First-principles data

[HSE06-D3(BJ)//r2SCAN+rVV10 with a CCSD(T) cluster correction] (0001) surface of β-Si3N4 covered with NH2 (6.0 nm⁻²) and NH (6.0 nm⁻²), reaction N-SiH2Me* + NH3 → N-SiHMe(NH2)* + H2 (co-reactant's ligand exchange; following N-H* + SiH3Me → N-SiH2Me* + H2; the grafted Si is bonded to one NH of the surface), 1.50 nm² cell (remark: not checked against measurements): binding energy of the reactant to the surface (negative if bound) = -0.29 eV, ΔE_rxn (separated reactants → separated products) = -0.44 eV, ΔE_rxn from separated reactants to products still adsorbed on the surface = -0.51 eV, desorption energy of the gas-phase product = 0.06 eV
[DFT (r2SCAN)] In2O3 in the amorphous phase, O atom (bonded to 3 In; 3.19 Å from the defect) at an O vacancy with one H 2.8 Å away (charge -1; as H on metal; the missing O was bonded to 4 In; the metals nearest to the vacant site are In at 1.8 Å, In at 2.1 Å, In at 2.1 Å, In at 2.6 Å and In at 3.7 Å) (remark: not checked against measurements; a learned potential made the glass; it may ionize in a larger cell; metals trap two of the electrons, and in HSE06 such forms are almost never as stable as charge +1; without the cell's charged background, about 0.2 eV higher per unit of positive charge; with the core hole its sign may differ): O 1s BE shift (initial state only) vs. mean O BE of the defect-free film = -0.08 eV, O 1s binding energy shift in the initial-state approximation, relative to the same atom without the defect = 0.16 eV
[HSE06 ΔSCF on r2SCAN+rVV10 geometries] bare monoclinic HfO2(-111), F atom (bonded to C; F-C 1.36 Å; one of 4 alike) of intact adsorbed hexafluorobutadiene, coverage 0.76 per nm² (remark: its lab check passed, but had no case like this; at best metastable, as a reacted form is lower): F 1s binding energy (referenced to the vacuum level of the adsorbate-free surface, calibrated to one measured line) = 692.14 eV
[DD-PBE0 on HSE06 geometries] wurtzite AlN, Ti-C pair (Ti_{Al}–C_{N}), charge +1, spin 1/2, about C3v symmetry, nucleus: N with 4 Al at 1.89 to 1.90 Å, 3.0 Å from the atom with the most spin, mean of 3 alike: ¹⁴N isotropic hyperfine coupling constant = 4.07 MHz, ¹⁴N dipolar HFCC A_dip (A∥ = A_iso + 2A_dip) = 2.88 MHz, ¹⁴N nuclear quadrupole coupling constant = 0.33 MHz, Voronoi atomic spin population ρ = 0.051 electrons
[r2SCAN molecular dynamics] bare Ru(0001), one impact of a neutral 75 eV Ar atom, incident along the normal, aimed at a point 0.1 Å from the highest Ru atom, on a line that passes 0.10 Å from Ru at the top and 1.48 Å from Ru 2.0 Å below the top, slab at 0 K, depths below the host's highest atom, negative above it (remark: one trajectory, not a mean): slab kinetic energy at 552.4 fs = 8.76 eV
[r2SCAN+rVV10] Pt(MeCp)Me3 adsorbed on bare Cu2O(111), coverage 0.81 per nm², intact (remark: partly dissociated, with a bond stretched by over 18%): length of the shortest adsorbate-to-surface Pt-Cu bond = 2.62 angstrom, length of the shortest adsorbate-to-surface Pt-O bond = 2.23 angstrom, length of the shortest adsorbate-to-surface C-Cu bond = 2.08 angstrom, length of the shortest adsorbate-to-surface H-Cu bond = 1.76 angstrom, largest adsorption-induced change in Pt-C bond length = 1.895 angstrom, largest change in C-C bond length on adsorption = -0.054 angstrom
[B3LYP-D4/C-PCM] the first transition state in the aqueous oxidation of the Si-C bond of Si(OH)2F-CH2SiH3 (a cluster model of SiC or SiCO) by HO2⁻, 3 further explicit waters, etchant at 1 mol/L, multistep oxidation; at this point: Si-O forms: internuclear distance of the scissile Si–C bond to the leaving group = 1.858 angstrom, magnitude of the imaginary wavenumber = 96 1/cm, Si···O distance for the bond being formed = 2.416 angstrom, bond angle between the attacking and departing groups = 82 deg
[DD-RSH-CAM] Al3InP4 (space group P-43m), In-site Ba (Ba_{In}), an ordered alloy (remark: a charge may not be stable; a further charge may be stable; this method missed its lab check): highest stable charge q = 1 e